A neutral Lu-on-Ta antisite (site 1 of 2) in LuScTa2O8 (space group P2) (24-atom cell, from the pure elements) was studied in GGA-PBE (remark: doubtful: it includes the strain energy of another functional's geometry), where its E_form equals 4.1 eV. Within MACE-MPA-0 (machine-learned potential), aluminum sulfide (space group R-3c) is found to have an average volume per atom of 18 Å³ per atom.